Calculated properties

Calculations on a free-standing Hf0.5Zr0.5O2 slab (parent phase: antipolar orthorhombic Pbca, orientation: (011), cation layers: 8) (6 H2O adsorbed on each side of the slab per 73 Å² cell, Hf and Zr on alternating planes, indexed to a 10.0 × 5.2 × 5.1 Å bulk cell) with PBEsol on r2SCAN+rVV10 geometries (remark: the same calculation in r2SCAN+rVV10 missed its lab check) yield a specific surface energy (mean of both faces, relative to the crystal and free H2O at 0 K) of -0.2 J/m^2 and an integral adsorption energy per H2O, starting from the uncovered film (negative for exothermic uptake) of -1.470 eV.